When CsTlCl3 (P21/c) is calculated with r2SCAN+rVV10, the volume is 34 Å³ per atom.